*SiI → *I + *Si on Mo(110), Si precoverage 16.9 atoms/nm², A = 1.12 nm² | rev-vdW-DF2 (remark: this method missed its lab check on clean surfaces' barriers; the surface itself rearranges; the barrier may be too high, as the path starts above the reactants' lowest state; the saddle has no imaginary mode on a rigid slab) | reaction barrier measured from the adsorbed reactant: 0.41 eV
removal of the CH3C(O)CHC(CH2)O ligand from adsorbed Ru(CH3C(O)CHC(CH2)O) on Ru(10-11) to form Ru* + CH3C(O)CHC(CH2)O* | r²SCAN+rVV10//rev-vdW-DF2 (remark: the same calculation in rev-vdW-DF2 missed its lab check) | reaction barrier measured from the adsorbed reactant: 0.74 eV
surface reaction cyclo[CCCH2CH2CHCHCH2CH](ads) → cyclo[CCCH2CHCHCHCH2CH](ads) + H(ads) on Rh(211) | rev-vdW-DF2 (remark: this method missed its lab check) | reaction barrier measured from the adsorbed reactant: 0.66 eV
the reaction SiH4* → SiH3* + H* on Mo/Si-terminated tetragonal MoSi2(110) | rev-vdW-DF2 (remark: this method missed its lab check; the top lies below the separated reactants or products) | reaction barrier measured from the adsorbed reactant: 0.02 eV | TS energy vs. gas-phase reactant: -1.27 eV
loss of one H atom from adsorbed NH3 to the Ir(111) surface, leaving NH2* and H*, at a fluorine precoverage of 13.6 atoms per nm², A = 1.03 nm² | RPBE//rev-vdW-DF2 | reaction barrier measured from the adsorbed reactant: 2.32 eV | Ea of the reverse step, with the products adsorbed apart as the reference: 0.80 eV | difference in gas-referenced transition-state energy between the covered and clean surfaces (covered − clean): -0.48 eV
CH4* → CH3* + H* on Ni/Si-terminated NiSi(111) | RPBE//rev-vdW-DF2 | reaction barrier measured from the adsorbed reactant: 1.43 eV | TS energy vs. gas-phase reactant: 1.50 eV
dissociation of adsorbed CH2NHC into adsorbed CH2NC and an adsorbed H atom on Ni-terminated δ-Ni2Si(100) (axes b < a < c) | rev-vdW-DF2 (remark: this method missed its lab check) | reaction barrier measured from the adsorbed reactant: 0.91 eV
elementary step Mo(NH2)I2* → MoI2* + NH2* on the Mo/N termination of β-Mo2N(001) | optB88-vdW//rev-vdW-DF2 (remark: the same calculation in rev-vdW-DF2 missed its lab check; the program warned about an electronic state; the barrier may be far too high, as the path may not begin at the reactant's lowest pose) | reaction barrier measured from the adsorbed reactant: 0.89 eV
the reaction Al(CH3)Cl* → AlCl* + CH3* on Al-terminated Al3Ta(110) | rev-vdW-DF2 (remark: this method missed its lab check; the saddle has no imaginary mode on a rigid slab) | reaction barrier measured from the adsorbed reactant: 0.75 eV
decomposition of adsorbed CH3C(N)NC(CH)O to adsorbed CH3C(N)N and adsorbed CHCO on the Cu(111) surface | optB88-vdW//rev-vdW-DF2 (remark: the same calculation in rev-vdW-DF2 missed its lab check) | reaction barrier measured from the adsorbed reactant: 1.00 eV